compound; symmetry; functional; effective valence band density of states (300 K) [cm^-3]; spacing between the uppermost valence band and the next one of like spin [eV]; energy distance to the opposite-spin VBM [eV]
orthorhombic barium lutetium cobalt oxide BaLuCo₄O₇; Pna2₁; r2SCAN+U; 5.9e+20; 0.00; 0.07